Simulation summary

With DFT-PBEsol, we obtain for scandium indium oxide (ScInO3) in P63/mmc ((10-10)-plane biaxial strain: -3%) an atomic volume of 12.4 Å³/atom.

With DFT-PBE, we obtain for barium calcium tin oxide (BaCaSn2O6) in P4/mmm an atomic volume of 14.4 Å³/atom.

Calculations on CoNiGeSi in Pmn21 (uniaxially strained by -1.2% along [010]) with SevenNet-0 (machine-learned potential) yield an atomic volume of 12.6 Å³/atom.

Calculations on Ba2MgMoO6 in Fm-3m with DFT-r2SCAN yield an atomic volume of 13.3 Å³/atom.